DFT results

According to r2SCAN, RuGe₄P₄ [P1, #1] has an E_form of -0.26 eV atom⁻¹. At the r2SCAN+rVV10 level, C₂₄H₂₄N₁₀O₈Zn [P-1, #2] shows an E_form of -0.13 eV atom⁻¹. At the r2SCAN level, TaGa₅La₃O₁₄ [P321, #150] shows an E_form of -2.75 eV atom⁻¹. At the r2SCAN level, Bi₂Si₂O₇ [C2/m, #12] shows an E_form of -2.24 eV atom⁻¹. At the r2SCAN+U level, Cu₂Fe₃SbP₆O₂₄ [P1, #1] shows an E_form of -2.04 eV atom⁻¹. At the r2SCAN level, Zn₂NiSi₂ [C2/m, #12] shows an E_form of -0.10 eV atom⁻¹. At the r2SCAN+rVV10 level, K3Mg2PaSe6 [C2/m] shows an E_form of -1.57 eV atom⁻¹. According to r2SCAN, Li2BaCd2Ge2 [R-3m] has an E_form of -0.47 eV atom⁻¹. According to r2SCAN, Rh₂CaGe₂ [P4/nmm, #129] has an E_form of -0.79 eV atom⁻¹. At the r2SCAN level, Zn₄AgY [F-43m, #216] shows an E_form of -0.21 eV atom⁻¹. At the r2SCAN level, Ga₃Mg [Pmm2, #25] shows an E_form of 0.01 eV atom⁻¹. At the r2SCAN level, Eu₂GeRuO₈ [P1, #1] shows an E_form of -2.14 eV atom⁻¹. According to r2SCAN, Hf3PdSb7 [Pnma] has an E_form of -0.47 eV atom⁻¹. At the r2SCAN+rVV10 level, InNaK₂Br₆ [P2₁/c, #14] shows an E_form of -1.58 eV atom⁻¹. At the r2SCAN level, InPtPdLa [P6₃mc, #186] shows an E_form of -0.96 eV atom⁻¹. According to r2SCAN, SrIrTeO6 [P-31c] has an E_form of -1.60 eV atom⁻¹.